Calculated properties

Q: What does DFT (PBEsol) give for HfPb2GeO8 (Immm)?
A: The modulus of rigidity (Hill average) is 65.98 GPa, the polycrystalline Young's modulus (Hill) is 175.2 GPa, the Voigt-Reuss-Hill Poisson ratio ν_VRH is 0.328, the longitudinal acoustic velocity (polycrystalline average) is 5.423 km s⁻¹ and the S-wave velocity of the polycrystalline material is 2.745 km s⁻¹.

Experiment gives CaMoO4 (I41/a) a shear modulus of 39.9 GPa (powellite, single crystal, 298 K, isotropic average), a Young's modulus of 103 GPa, a C11 of 145 GPa (tetragonal, single crystal, 298 K), a C12 of 66.4 GPa (tetragonal, single crystal, 298 K), a C13 of 47 GPa (powellite, single crystal, 298 K) and a C33 of 126 GPa (single crystal, 293 K).
Task: estimate the r2SCAN meta-GGA result for scheelite-type CaMoO4.
Answer: modulus of rigidity (Hill average) 41.17 GPa, polycrystalline Young's modulus (Hill) 106.3 GPa, C11 151.4 GPa, C12 66.22 GPa, C13 49.96 GPa and C33 133.6 GPa

Task: estimate the PET-OMAD-S+D3(BJ) (machine-learned potential) result for In5GaP4As2 (P1).
Answer: modulus of rigidity (Hill average) 29.83 GPa, polycrystalline Young's modulus (Hill) 78.02 GPa, ω_max(Γ) of the simulation cell 341.3 1/cm, ΔE_mix vs. C222 Ga3P2As and C222 In3P2As 7.122 meV atom⁻¹, Voigt-Reuss-Hill Poisson ratio ν_VRH 0.308 and H_V (empirical estimate) 4.504 GPa

Task: estimate the PET-OMat-S (machine-learned potential) result for LiLuS2 (I4_1/amd).
Answer: modulus of rigidity (Hill average) 39.20 GPa, polycrystalline Young's modulus (Hill) 94.15 GPa, C11 155.6 GPa, C12 32.17 GPa, C13 22.78 GPa and C33 58.66 GPa